Computed values

MnFe3B4 [Pm], -2% biaxial strain in the (001) plane
functional: DFT (r2SCAN)
total magnetic moment per atom: 0.92 μB/atom

MnNbGa2 [P21], on the lattice of MnNbSi2
functional: DFT (PBEsol)
total magnetic moment per atom: 0.36 μB/atom

TiMoCoAl [F-43m]
functional: DFT (r2SCAN)
total magnetic moment per atom: 0.95 μB/atom

VO2(B) [C2/m], +2% biaxial strain in the (100) plane, other dimensions held
functional: DFT (PBE)
total magnetic moment per atom: 0.33 μB/atom

BaMnSb2 [I4/mmm], +0.75% uniaxial strain along [110]
functional: AM05
total magnetic moment per atom: 0.00 μB/atom

AgCrO2 [R-3m], on the lattice of NaCrO2
functional: DFT (PBEsol)
total magnetic moment per atom: 0.75 μB/atom

Mn2Sb2Te5 [P-3m1], +3% shear strain between [1-100] and [0001]
functional: DFT (LDA)
total magnetic moment per atom: 1.09 μB/atom

Fe3Ge [Pm-3m]
functional: DFT (r2SCAN)
total magnetic moment per atom: 1.90 μB/atom
experiment: saturation moment per atom = 1.65 μB (cubic L1_2 (ε1), 0 K)

Mn2VPb2O8 [P2_1/m]
functional: PBE+U
total magnetic moment per atom: 0.54 μB/atom

MnCuZnAl [P4mm], +1.12% shear strain between [100] and [001]
functional: DFT (PBE)
total magnetic moment per atom: 0.60 μB/atom

ordered Fe3Sn0.5Si1.5Pb [P3m1], on the lattice of Fe6SnGe2Si3
functional: r²SCAN+rVV10
total magnetic moment per atom: 0.87 μB/atom

CoNi3O4 [Cmmm], +2% uniaxial strain along [001]
functional: DFT (PBE)
total magnetic moment per atom: 1.07 μB/atom